* rutile TiO₂ in No. 136, Cr substituting for Ti, charge +1, spin 1/2, about C1 symmetry, nucleus: Ti with 6 O at 1.90 to 2.01 Å, 2.94 Å from the atom with the most spin: PBEsol on HSE06 geometries (remark: hardly checked against measurements for such a metal) ⁴⁷Ti Fermi contact term a_iso -9.74 MHz, axial component of the ⁴⁷Ti hyperfine tensor, (A∥ − a_iso)/2 -0.64 MHz
* TaN in No. 189, Pd diffusion by exchange with a vacancy, on the Ta sublattice, in a pair with one Ta vacancy: optB86b-vdW on r2SCAN geometries (remark: the same calculation in r2SCAN missed its lab check; may not be converged with the cell's size) extrinsic diffusion activation energy (fixed vacancy concentration) 3.69 eV
* bixbyite Y₂O₃, F substituting for O neighboring Hf substituting for Y, charge -1, spin 1/2, on the Y site with 6 O at a mean 2.28 Å, about C1 symmetry, nucleus: Hf with 5 O at 2.05 to 2.43 Å, part of the defect, 3.96 Å from the atom with the most spin: HSE06 (remark: hardly checked against measurements for such a metal; the isotropic part lacks core polarization) isotropic hyperfine coupling constant of ¹⁷⁷Hf 0.55 MHz, ¹⁷⁷Hf dipolar HFC A_dip (A∥ = A_iso + 2A_dip) 0.18 MHz
* α-quartz SiO₂, C substituting for Si neighboring S substituting for O, charge +1, spin 1/2, about C1 symmetry, nucleus: C with 3 O at 1.28 Å, part of the defect, 2.71 Å from the atom with the most spin: DD-PBE0 on HSE06 geometries ¹³C isotropic hyperfine parameter a_iso 0.14 MHz, b(¹³C) (where A∥ = a + 2b) 0.64 MHz, N↑ − N↓ in the atom's Voronoi cell -0.002 electrons
* ZrB₂ in No. 191, Nbᵢ migration: optB86b-vdW on r2SCAN geometries (remark: not checked against measurements) in-plane migration barrier, (001) plane 1.37 eV, migration energy for three-dimensional diffusion 1.40 eV, energy of the true interstitial relative to the lowest-energy configuration, in which it occupies a host site 0.58 eV, migration barrier for purely interstitial diffusion, without occupying a host lattice site 0.79 eV
* gas-phase oxidative addition Ru(Me-amd)2(CO) + SiH2Cl2 → RuH(Me-amd)2(SiHCl2)(CO), Me-amd: N,N'-dimethylacetamidinate: ωB97X-D3(BJ) (remark: the bond is only partly broken in the product) change in entropy from reactants to products at 298 K and 1 bar -202.9 J/(mol K), ΔZPE_rxn 12.2 kJ/mol
* amorphous In2O3, O atom (bonded to 3 In; to 4 In without the defect; 2.39 Å from the defect) at an O vacancy (charge +2; the missing O was bonded to 4 In; nearest metals In at 2.1 Å, In at 2.1 Å, In at 2.6 Å, In at 3.0 Å and In at 3.5 Å): LAK on r2SCAN geometries (remark: such values missed their lab check; a learned potential made the glass) NQCC C_Q for ¹⁷O 4.09 MHz
* isolated Pb adatom on the bare GaN(101̄0) surface: rev-vdW-DF2 (remark: the same calculation in r2SCAN+rVV10 missed its lab check on metal adatoms) adatom binding energy relative to the free atom (negative = bound) -2.697 eV
* SiC in No. 186, P_C at the C core of the vacancy-type Frank partial dislocation, 4H polytype, b = 1/4[0001], ξ along ⟨11-20⟩, faulted (0001) plane, lowest-energy core among those searched, 12.3 Å line length per defect: HSE06 on r2SCAN geometries (remark: the same calculation in r2SCAN missed its lab check in Si) binding energy to the dislocation (positive = attractive) at a Fermi level 0.74 eV above the VBM 2.32 eV, binding energy to the dislocation (positive = attractive) at a Fermi level 2.27 eV above the VBM 2.32 eV
* gaseous TeHI, name: hydridoiodotellurium: binary-encounter-Bethe (BEB) theory on Hartree-Fock orbitals with an ωB97M-V threshold (remark: this method missed its lab check) maximum total ionisation cross section by electron impact 11.1 Å²
* amorphous Al₂O₃ film on amorphous In₃GaZn₂O₈, Ga atom (bonded to 4 O at 1.83 to 1.87 Å; 2.6 Å from the defect's centre; 6.1 Å into the amorphous In3GaZn2O8 from the interface) at an O vacancy (charge 0; 6.8 Å into the amorphous In3GaZn2O8 from the interface) in a stack: r2SCAN ΔSCF on HSE06 geometries (remark: atoms' shifts narrowly missed their lab check; one small model of the interface; includes a wider rearrangement of the stack; atoms move off their sites) Ga 2p core-level shift with respect to the mean binding energy in the interior of a-In₃GaZn₂O₈ without the defect -0.39 eV
* the gas-phase ligand exchange YCl3 + AlI3 → YCl2I + AlClI2: collision-limit rate theory on ωB97M-V//ωB97X-D3(BJ) (remark: not checked against measurements; no saddle was found, and the real rate may be far lower; the pair may be trapped as a complex) log10 of an upper limit on the rate constant (cm³ molecule⁻¹ s⁻¹) at 100 °C in the high-pressure limit -9.7, log10 of an upper limit on the rate constant (cm³ molecule⁻¹ s⁻¹) at 200 °C in the high-pressure limit -9.7, log10 of an upper limit on the rate constant (cm³ molecule⁻¹ s⁻¹) at 300 °C in the high-pressure limit -9.6, log10 of an upper limit on the rate constant (cm³ molecule⁻¹ s⁻¹) at 400 °C in the high-pressure limit -9.6